According to r²SCAN, Ni$_{2}$Au$_{3}$CuSn$_{6}$ in P$\bar{3}$1c, No. 163 (at 4 GPa) has a lattice constant a of 7.103 Å, a lattice constant c of 10.54 Å, a density of 10.71 g/cm³, a mean distance to the nearest neighbour of 2.601 Å, a shortest distance from Sn to its first shell of neighbours of 2.597 Å and a longest distance from Sn to its first shell of neighbours of 2.828 Å.
According to r²SCAN, Ta12IrRh3 in Fm-3 has a lattice constant a of 10.29 Å, a density of 16.30 g/cm³ and a mean distance to the nearest neighbour of 2.647 Å.
At the GGA-PBEsol level, CdHgV2O6 in P1 (P1 order with 100% unlike pairs) shows a lattice constant a of 3.559 Å, a lattice constant b of 5.480 Å, a lattice constant c of 8.252 Å, a density of 5.611 g/cm³ and a mean distance to the nearest neighbour of 1.832 Å.
According to r²SCAN, InGaAlAs$_{3}$ in I4mm, No. 107 has a lattice constant a of 3.661 Å, a lattice constant c of 19.35 Å, a density of 5.587 g/cm³ and a mean distance to the nearest neighbour of 2.532 Å.